Computed values

We ran r2SCAN on HSE06 geometries on Cr on Hf's site in monoclinic HfO2 in P21/c (charge +2, spin 1, about C1 symmetry, nucleus: Hf with 7 O at 2.01 to 2.29 Å, 3.93 Å from the atom with the most spin) (remark: hardly checked against measurements for such a metal; a lower, rearranged state exists; the isotropic part lacks core polarization) and found that its ¹⁷⁷Hf isotropic hyperfine parameter a_iso is -8.89 MHz and its dipolar ¹⁷⁷Hf hyperfine coupling constant T (A∥ = a_iso + 2T) is 0.24 MHz. We ran PBEsol on HSE06 geometries on a H interstitial defect (Hᵢ) in hafnon (HfSiO₄) (charge 0, spin 1/2, about C2 symmetry, nucleus: Hf with 8 O at 2.11 to 2.26 Å, 3.23 Å from the atom with the most spin, mean of 2 alike) (remark: this charge is never the stable one; the isotropic part lacks core polarization) and found that its ¹⁷⁷Hf isotropic hyperfine parameter a_iso is -2.64 MHz and its dipolar ¹⁷⁷Hf hyperfine coupling constant T (A∥ = a_iso + 2T) is 0.26 MHz. We ran DD-PBE0 on HSE06 geometries on the H-vacancy pair (Hᵢ–Va_O) in monoclinic ordered Hf₀.₅Zr₀.₅O₂ in Pc (polar orthorhombic phase, Hf and Zr in alternate (001) planes, charge -2, spin 1/2, on the O site with 1 Hf and 2 Zr at a mean 2.11 Å, about C1 symmetry, nucleus: Hf with 7 O at 2.02 to 2.28 Å, 3.39 Å from the atom with the most spin) (remark: hardly checked against measurements for such a metal; the isotropic part lacks core polarization) and found that its ¹⁷⁷Hf isotropic hyperfine parameter a_iso is -5.67 MHz and its dipolar ¹⁷⁷Hf hyperfine coupling constant T (A∥ = a_iso + 2T) is -0.53 MHz.